DFT-r2SCAN predicts that cubic molybdenum ruthenium boride (Mo$_2$Ru$_6$B) [Fm$\bar{3}$m] has a real relative permittivity (n² − k²) at 633 nm of -13 and an Im(ε) at 633 nm of 46.
DFT-r2SCAN gives rhombohedral intermetallic Sr$_2$Rh$_3$Pt [R$\bar{3}$m] a real relative permittivity (n² − k²) at 633 nm of -13 and an Im(ε) at 633 nm of 18.
DFT-r2SCAN predicts that tetragonal intermetallic YPdSn$_2$ [P4/nmm] has a real relative permittivity (n² − k²) at 633 nm of -15 and an Im(ε) at 633 nm of 12.
DFT-r2SCAN gives Zr3Rh4Sn [Pm] a real relative permittivity (n² − k²) at 633 nm of 7.3 and an Im(ε) at 633 nm of 20.
DFT-r2SCAN predicts that tetragonal intermetallic CuAgIn$_4$ [I4/mcm] has a real relative permittivity (n² − k²) at 633 nm of -28 and an Im(ε) at 633 nm of 27.
DFT-r2SCAN predicts that orthorhombic iron nickel phosphide (FeNi$_3$P$_2$) [Ibam] has a real relative permittivity (n² − k²) at 633 nm of 1.7 and an Im(ε) at 633 nm of 20.
DFT-r2SCAN predicts that orthorhombic titanium vanadium boride (Ti$_4$VB$_6$) [Cmmm] has a real relative permittivity (n² − k²) at 633 nm of 0.54 and an Im(ε) at 633 nm of 18.
DFT-r2SCAN predicts that orthorhombic niobium chromium boride (NbCrB$_4$) [Immm] has a real relative permittivity (n² − k²) at 633 nm of -6.8 and an Im(ε) at 633 nm of 23.
DFT-r2SCAN predicts that monoclinic intermetallic Ca$_3$Ag$_2$Zn$_4$ [C2/m] has a real relative permittivity (n² − k²) at 633 nm of -12 and an Im(ε) at 633 nm of 11.
DFT-r2SCAN gives tetragonal strontium cobalt silicide (SrCo$_4$Si$_6$) [I$\bar{4}$2m] a real relative permittivity (n² − k²) at 633 nm of 19 and an Im(ε) at 633 nm of 18.
DFT-r2SCAN gives tetragonal intermetallic Zr$_2$RuRh [P4/mmm] a real relative permittivity (n² − k²) at 633 nm of 1.1 and an Im(ε) at 633 nm of 16.
DFT-r2SCAN predicts that Ta4NbMn [P4/mmm] has a real relative permittivity (n² − k²) at 633 nm of -1.4 and an Im(ε) at 633 nm of 24.
DFT-r2SCAN predicts that tetragonal strontium niobium oxide (Sr$_2$NbO$_4$) [I4/mmm] has a real relative permittivity (n² − k²) at 633 nm of 2.0 and an Im(ε) at 633 nm of 0.61.
DFT-r2SCAN gives cubic ordered Hf$_{0.5}$Ti$_{0.5}$Ru [Fm$\bar{3}$m] a real relative permittivity (n² − k²) at 633 nm of 15 and an Im(ε) at 633 nm of 31.
r2SCAN+rVV10 predicts that Y3SbAs2 [Immm] has a real relative permittivity (n² − k²) at 633 nm of 8.6 and an Im(ε) at 633 nm of 10.
DFT-r2SCAN gives orthorhombic terbium iridium germanide (Tb$_2$Ir$_3$Ge$_5$) [Ibam] a real relative permittivity (n² − k²) at 633 nm of 5.7 and an Im(ε) at 633 nm of 13.
DFT-r2SCAN predicts that monoclinic La$_2$C$_2$Bi [C2/c] has a real relative permittivity (n² − k²) at 633 nm of 5.8 and an Im(ε) at 633 nm of 10.
r2SCAN+rVV10 predicts that monoclinic barium gold bismuth antimonide (BaAu$_2$BiSb) [P2$_1$/m] has a real relative permittivity (n² − k²) at 633 nm of 0.52 and an Im(ε) at 633 nm of 17.
DFT-r2SCAN gives tetragonal intermetallic Ti$_2$PdCu$_3$Al$_2$ [P$\bar{4}$m2] a real relative permittivity (n² − k²) at 633 nm of 2.1 and an Im(ε) at 633 nm of 13.
DFT-r2SCAN predicts that tetragonal intermetallic YHfRh$_2$ [P4/mmm] has a real relative permittivity (n² − k²) at 633 nm of -0.40 and an Im(ε) at 633 nm of 11.
DFT-r2SCAN predicts that Zr2Ir2Sn [P4/mbm] has a real relative permittivity (n² − k²) at 633 nm of 5.0 and an Im(ε) at 633 nm of 20.
DFT-r2SCAN gives Fe3Ni [P4/mmm] a real relative permittivity (n² − k²) at 633 nm of -3.7 and an Im(ε) at 633 nm of 16.
r2SCAN+rVV10 gives Ba2Sc2Bi2P [I4/mmm] a real relative permittivity (n² − k²) at 633 nm of 10 and an Im(ε) at 633 nm of 11.
DFT-r2SCAN predicts that tetragonal intermetallic Au$_{12}$Zn$_3$Al [P4/mmm] has a real relative permittivity (n² − k²) at 633 nm of -8.1 and an Im(ε) at 633 nm of 6.8.